First-principles data

formula & space group & system & functional & remark & BEEF-vdW energy relative to the lower-energy structure reported in its trial [meV per atom] \\
\hline
brannerite-type magnesium metavanadate & - & compare: structure & BEEF-vdW against the same structure relaxed again & relaxed again to a c axis 25% longer than its try's & 15 \\
orthorhombic Ta$_5$Rh & Cmmm, no. 65 & compare: structure & BEEF-vdW against the same structure relaxed again & - & 27 \\